Simulation summary

1. ZnTcF6 in P-31c: DFT-r2SCAN net magnetic moment 0.00 μB per atom
2. intermetallic Ba4IrGa in C2/c: DFT-r2SCAN net magnetic moment 0.01 μB per atom
3. intermetallic LaZrTi in P4/nmm: DFT-r2SCAN net magnetic moment 0.00 μB per atom
4. Zr2Cr4Al3C3 in C2/c: DFT-r2SCAN net magnetic moment 0.00 μB per atom
5. CsNaOsCl6 (cesium sodium osmium chloride) in C2: r²SCAN+rVV10 net magnetic moment 0.00 μB per atom
6. intermetallic Ti2Cr3Co in R-3m: DFT-r2SCAN net magnetic moment 0.31 μB per atom
7. C9H6FeO8 in P-1: r²SCAN+rVV10 net magnetic moment 0.00 μB per atom
8. Ca2MgTcO6 in P21/c: DFT-r2SCAN net magnetic moment 0.10 μB per atom
9. Ti3In in Pm-3n: DFT-r2SCAN net magnetic moment 0.00 μB per atom
10. K2Na2Gd4Nb2O13 in C2/c: DFT-r2SCAN net magnetic moment 0.00 μB per atom
11. Rb2KNbOF5 in I4mm: DFT-r2SCAN net magnetic moment 0.10 μB per atom
12. K3Mg2US6 (potassium magnesium uranium sulfide) in C2/m: DFT-r2SCAN net magnetic moment 0.08 μB per atom